Cd4HgZn2S7 (cadmium mercury zinc sulfide) (Cm), Sb_S center (site 3 of 7), 1 in 21 by PET-OMat-S+D3(BJ) (machine-learned potential) → substitution energy 2.62 eV
Sc-Ir-Sn compound Sc2Ir3Sn2 (R3m), neutral Sn_Ir center (site 2 of 3), 28-atom cell by HSE12s → density of states within about 0.4 eV of the Fermi level 0.221 states/eV per atom